formula & space group & system & functional & remark & result & lab value \\
\hline
C15 Ir2Y & Fd-3m & - & DFT (r2SCAN) & - & calculated band gap 0.00 eV & band gap = 0 eV (a metal, no gap) \\
Y3Ni3Ga8 & Immm & (123) surface, no spin & DFT (r2SCAN) & - & electron work function 4.06 eV & - \\
Zn4Ni4Sr3 & I-43m & - & DFT (r2SCAN) & - & magnetic moment per atom 0.00 Bohr magnetons per atom & - \\
NiNbAs2 & Pnma & - & r2SCAN+rVV10 & - & magnetic moment per atom 0.00 Bohr magnetons per atom & - \\
GaCo3Fe2 & P-3m1 & - & DFT (r2SCAN) & - & magnetic moment per atom 1.67 Bohr magnetons per atom & - \\
cristobalite-type boron orthophosphate & - & - & hybrid DFT (HSE06) & - & calculated Eg^dir 9.90 eV & - \\
Ge3Te4 & R-3m & - & r2SCAN+rVV10 & - & mass density 6.34 g/cm^3; formation energy with respect to competing phases 29 meV/atom; cohesive energy per atom 3.20 eV atom⁻¹; DOS at the Fermi level 0.61 per eV per atom & - \\
spinel mercury thiochromite (311) & - & - & DFT (r2SCAN) & may be polar & surface energy per unit area 0.78 J/m² & - \\
Heusler AlNbCo2 (110) & - & - & DFT (r2SCAN) & - & electron work function 4.45 eV & - \\
Nb4Ra4O11 & P4/mmm & - & r2SCAN+DMFT at 600 K, paramagnetic & - & DMFT mass enhancement 1/Z 1.26; DMFT instantaneous local magnetic moment 1.545 μ_B; energy gap from paramagnetic DMFT 0.0 eV & - \\
Cu4MnSe4 & I-42m & - & DFT (r2SCAN) & - & cell volume per atom 19.4 Å3/atom & - \\
YNi4O8 & R-3m & - & DFT (r2SCAN) & - & cell volume per atom 11.6 Å3/atom & - \\
Mn9Nb2Ge8 & Pnma & - & DFT (r2SCAN) & the magnetic order is undecided & magnetic moment per atom 0.00 Bohr magnetons per atom & - \\
Gd3CuO6 & P-1 & - & r2SCAN+U & - & magnetic moment per atom 0.00 Bohr magnetons per atom & - \\
Al2As2Te5 & P-3m1 & - & vdW-DF-cx & - & magnetic moment per atom 0.00 Bohr magnetons per atom & - \\
Ga3AgAs2Se2 & P-4m2 & - & diffusion Monte Carlo on cohesion (with LDA's fixed nodes) & - & cohesive energy E_coh from diffusion quantum Monte Carlo 3.32 eV atom⁻¹ & - \\